pristine Ru(0001), reaction Hf(NMe2)4 → C8H23HfN4* + H* (by C-H scission; Hf(NMe2)4 = tetrakis(dimethylamido)hafnium) at a full inhibitor layer of pentanenitrile (bound by BuCN → C5H8N* + ½ H2; 2.5 per nm²), less one molecule per cell,, 1.57 nm² cell, gas at 10 Pa / transition-state theory on rev-vdW-DF2//r2SCAN+rVV10 (remark: not checked against measurements; a higher saddle may lie on the way; an unconfirmed saddle; assumes that the H is carried off; no path to this product was searched; with estimated vibrations) / common logarithm of the net per-site reaction rate in s⁻¹ at 150 °C, competition from other reactions ignored 4.1 / common logarithm of the net per-site reaction rate in s⁻¹ at 250 °C, competition from other reactions ignored 4.1 / common logarithm of the net per-site reaction rate in s⁻¹ at 350 °C, competition from other reactions ignored 4.0
amorphous HfO2 with 6.7×10¹⁴ OH/cm², reaction [C6H6N]* + HfCpCl3 → Cl* + [C6H6N]Hf(C5H5)Cl2 (HfCpCl3 = trichloro(cyclopentadienyl)hafnium) at a full inhibitor layer of aniline (bound by aniline + OH* → C6H6N* + H2O; 4.2 per nm²), less one molecule per cell,, 1.19 nm² cell, gas at 10 Pa / transition-state theory on rev-vdW-DF2//r2SCAN+rVV10 (remark: not checked against measurements; from a constrained structure, not a true saddle; one patch of a glass that a learned potential made; with estimated vibrations) / common logarithm of the net per-site reaction rate in s⁻¹ at 150 °C, competition from other reactions ignored -5.6 / common logarithm of the net per-site reaction rate in s⁻¹ at 250 °C, competition from other reactions ignored -4.9 / common logarithm of the net per-site reaction rate in s⁻¹ at 350 °C, competition from other reactions ignored -4.4
pristine Cu(111), reaction HfCp(NMe2)3 → C11H22HfN3* + H* (by C-H scission; HfCp(NMe2)3 = (cyclopentadienyl)tris(dimethylamido)hafnium) at a full inhibitor layer of (dimethylamino)dimethyl(octyl)silane (bound by SiMe2(nOct)(NMe2) → SiC12H28N* + ½ H2; 1.3 per nm²), 1.48 nm² cell, gas at 10 Pa / transition-state theory on optB88-vdW//r2SCAN+rVV10 (remark: not checked against measurements; a product has no bond to the surface, and might desorb; assumes that the H is carried off; the inhibitors move aside, over an unknown barrier; with estimated vibrations) / common logarithm of the net per-site reaction rate in s⁻¹ at 150 °C, competition from other reactions ignored -7.2 / common logarithm of the net per-site reaction rate in s⁻¹ at 250 °C, competition from other reactions ignored -6.4 / common logarithm of the net per-site reaction rate in s⁻¹ at 350 °C, competition from other reactions ignored -5.7
pristine W(110), reaction MoF6 → MoF5* + F* at a full inhibitor layer of ethanol (bound by EtOH → C2H5O* + ½ H2; 6.7 per nm²), less one molecule per cell,, 1.48 nm² cell, gas at 10 Pa / transition-state theory on rev-vdW-DF2//r2SCAN+rVV10 (remark: not checked against measurements; each molecule is taken to wait as the bound ion; from a constrained structure, not a true saddle; the adsorbed precursor is ionized, so this holds only at about one per cell; the inhibitors move aside, over an unknown barrier; the reference layer relaxed to a lower form; the top may be a constrained point on the way into the layer; with estimated vibrations) / common logarithm of the net per-site reaction rate in s⁻¹ at 250 °C, competition from other reactions ignored -0.3 / common logarithm of the net per-site reaction rate in s⁻¹ at 400 °C, competition from other reactions ignored -1.0 / common logarithm of the net per-site reaction rate in s⁻¹ at 550 °C, competition from other reactions ignored -3.0
amorphous SiO2 with 4.1×10¹⁴ OH/cm², reaction [C4H9O3P]H* + Hf(MeCp)2Me(OMe) → [C4H9O3P]Hf(MeCp)2(OMe)* + CH4 (Hf(MeCp)2Me(OMe) = methoxo(methyl)bis(methylcyclopentadienyl)hafnium) at a full inhibitor layer of butylphosphonic acid (bound by BuPO3H2 + OH* → PC4H10O3* + H2O; 3.4 per nm²), 1.45 nm² cell, gas at 10 Pa / transition-state theory on HSE06-D3(BJ)//r2SCAN+rVV10 (remark: not checked against measurements; a spectator ligand has slipped on or left its metal; from a constrained structure, not a true saddle; one patch of a glass that a learned potential made; the separated products may be too high; the slab has a lower form; the top may be a constrained point on the way into the layer; with estimated vibrations) / common logarithm of the net per-site reaction rate in s⁻¹ at 150 °C, competition from other reactions ignored -11.3 / common logarithm of the net per-site reaction rate in s⁻¹ at 250 °C, competition from other reactions ignored -9.7 / common logarithm of the net per-site reaction rate in s⁻¹ at 350 °C, competition from other reactions ignored -8.6
amorphous Si3N4 film surface with NH2 and NH site densities of 4.3 and 4.3 nm⁻², respectively, reaction N-H* + MoCp2H2 → N-MoH(C5H5)2* + H2 (MoCp2H2 = bis(cyclopentadienyl)dihydridomolybdenum) at a full inhibitor layer of acetic acid (bound by AcOH + NH2* → C2H3O2* + NH3; 4.3 per nm²), 1.16 nm² cell, gas at 10 Pa / transition-state theory on optB88-vdW//r2SCAN+rVV10 (remark: not checked against measurements; a spectator ligand has slipped on or left its metal; an unconfirmed saddle; its edge-sharing tetrahedra may be unusually reactive; one patch of a glass that a learned potential made; the separated products may be too high; the slab has a lower form; with estimated vibrations) / common logarithm of the net per-site reaction rate in s⁻¹ at 150 °C, competition from other reactions ignored -26.2 / common logarithm of the net per-site reaction rate in s⁻¹ at 250 °C, competition from other reactions ignored -21.5 / common logarithm of the net per-site reaction rate in s⁻¹ at 350 °C, competition from other reactions ignored -18.3
H/Si0.5Ge0.5(100)-(2×1) (two H per dimer, one on each atom), reaction PH2(tBu) → PH2* + tBu* (opening one of the surface's Si-Ge bonds; PH2(tBu) = (tert-butyl)phosphine), 1.22 nm² cell, gas at 10 Pa / transition-state theory on rev-vdW-DF2//r2SCAN+rVV10 (remark: this method missed its lab check on sticking probabilities; a lower path may exist; one random arrangement of the alloy; with estimated vibrations) / common logarithm of the net per-site reaction rate in s⁻¹ at 150 °C, competition from other reactions ignored -20.8 / common logarithm of the net per-site reaction rate in s⁻¹ at 250 °C, competition from other reactions ignored -16.8 / common logarithm of the net per-site reaction rate in s⁻¹ at 350 °C, competition from other reactions ignored -14.1 / common logarithm of the net per-site reaction rate in s⁻¹ at 450 °C, competition from other reactions ignored -12.6
amorphous Al2O3 with 7.2×10¹⁴ OH/cm², reaction O-H* + MoO2(acac)2 → O-MoO2(acac)* + Hacac (MoO2(acac)2 = bis(acetylacetonato)dioxomolybdenum) at a full inhibitor layer of (dimethylamino)trimethylsilane (bound by SiMe3(NMe2) + H* → SiC3H9* + C2H7N; 2.7 per nm²), less one molecule per cell,, 1.11 nm² cell, gas at 10 Pa / transition-state theory on rev-vdW-DF2//r2SCAN+rVV10 (remark: not checked against measurements; crowded by its periodic images; one patch of a glass that a learned potential made; the slab has a lower form; with estimated vibrations) / common logarithm of the net per-site reaction rate in s⁻¹ at 150 °C, competition from other reactions ignored 0.2 / common logarithm of the net per-site reaction rate in s⁻¹ at 250 °C, competition from other reactions ignored -0.6 / common logarithm of the net per-site reaction rate in s⁻¹ at 350 °C, competition from other reactions ignored -1.1
Si(100)-(2×1), with one H on each dimer atom, carrying the product of Ru(dmbd)(CO)3 → Ru(dmbd)(CO)2* + CO, reaction Ru(dmbd)(CO)2* + H2 → Ru(dmbd)(CO)(H2)* + CO, 1.18 nm² cell, gas at 10 Pa / transition-state theory on optB88-vdW//r2SCAN+rVV10 (remark: not checked against measurements; other bonds change too) / common logarithm of the net per-site reaction rate in s⁻¹ at 150 °C, competition from other reactions ignored -17.3 / common logarithm of the net per-site reaction rate in s⁻¹ at 250 °C, competition from other reactions ignored -13.1 / common logarithm of the net per-site reaction rate in s⁻¹ at 350 °C, competition from other reactions ignored -10.2 / common logarithm of the net per-site reaction rate in s⁻¹ at 450 °C, competition from other reactions ignored -8.2
bare Mo(110), reaction Mo(CO)6 → Mo(CO)6* (between the inhibitors) at a full inhibitor layer of C6H6 (bound by C6H6 → C6H5* + ½ H2; 2.6 per nm²), 1.54 nm² cell, gas at 10 Pa / transition-state theory on optB88-vdW//r2SCAN+rVV10 (remark: not checked against measurements; from a constrained structure, not a true saddle; the inhibitors move aside, over an unknown barrier; the top is only an upper limit; the top may be a constrained point on the way into the layer; with estimated vibrations) / common logarithm of the net per-site reaction rate in s⁻¹ at 150 °C, competition from other reactions ignored -3.2 / common logarithm of the net per-site reaction rate in s⁻¹ at 250 °C, competition from other reactions ignored -3.2 / common logarithm of the net per-site reaction rate in s⁻¹ at 350 °C, competition from other reactions ignored -3.2
bare TiN(100) slab, reaction [C4H7O2]* + Mo(CO)6 → [C4H7O2]Mo(CO)5* + CO at a full inhibitor layer of butanoic acid (bound by nPrCOOH → C4H7O2* + ½ H2; 5.6 per nm²), 1.78 nm² cell, gas at 10 Pa / transition-state theory on r2SCAN+rVV10 (remark: not checked against measurements; from a constrained structure, not a true saddle; the final products' energy is unknown; with estimated vibrations) / common logarithm of the net per-site reaction rate in s⁻¹ at 150 °C, competition from other reactions ignored -67.6 / common logarithm of the net per-site reaction rate in s⁻¹ at 250 °C, competition from other reactions ignored -55.0 / common logarithm of the net per-site reaction rate in s⁻¹ at 350 °C, competition from other reactions ignored -46.5
hydroxylated monoclinic ZrO2(-111), with 4.5 bridging OH per nm², reaction O-H* + Ru(EtCp)(NC4H4) → O-Ru(NC4H4)* + EtCpH (Ru(EtCp)(NC4H4) = (ethylcyclopentadienyl)(pyrrolyl)ruthenium), 1.33 nm² cell, gas at 10 Pa / transition-state theory on rev-vdW-DF2//r2SCAN+rVV10 (remark: this method missed its lab check on sticking probabilities; a higher saddle may lie on the way; an upper limit) / common logarithm of the net per-site reaction rate in s⁻¹ at 150 °C, competition from other reactions ignored -10.0 / common logarithm of the net per-site reaction rate in s⁻¹ at 250 °C, competition from other reactions ignored -6.5 / common logarithm of the net per-site reaction rate in s⁻¹ at 350 °C, competition from other reactions ignored -5.3 / common logarithm of the net per-site reaction rate in s⁻¹ at 450 °C, competition from other reactions ignored -4.6